## monoclinic ordered Sn0.5Ge0.5SSe [Pm, monoclinic], free-standing 2D crystal, 1-layer-thick film
LDA results
remark: doubtful
EA: 6.00 eV

## MoGeSi [I4mm], (110) surface, 9.2 Å film
PBE results
N(E) within ~0.2 eV of E_F: 0.536 states/eV per atom

## calcium fluoride, (010) surface slab, approx. thickness 7 Å, Cl instead of the outermost F
PBEsol results
mean nearest-neighbour distance: 2.295 Å
separation of the outermost nuclei along the surface normal: 7.485 Å
substituent–host NN distance in the slab: 2.668 Å

## orthorhombic W2MoGe6 [C222, orthorhombic]
SCAN results
remark: doubtful: it includes the strain energy of another functional's geometry
formation energy per atom: 0.08 eV per atom

## (1 1 0)-oriented zircon-type ZrSiO4 surface, film thickness 7.0 Å
PBE results
ionization potential (IP): 7.81 eV

## (1 1 0)-oriented monoclinic W6C5 surface [C2/m, monoclinic], film thickness 4.4 Å
r2SCAN results
work function φ: 4.27 eV

## orthorhombic TiW2NbO8 [Pmmm, orthorhombic]
SevenNet-l3i5 (machine-learned potential) results
remark: doubtful: it relaxed to a cell whose proportions differ from the given one's by over 8%
mean atomic volume: 12.0 Å³ per atom

## rhombohedral WSiC2 [R3m, rhombohedral]
r2SCAN results
lattice parameter along the a axis: 3.099 Å
lattice parameter c: 16.76 Å